First-principles data

SiWO5 [I4mm] was studied in LDA+U, where its computed E_g equals 1.52 eV.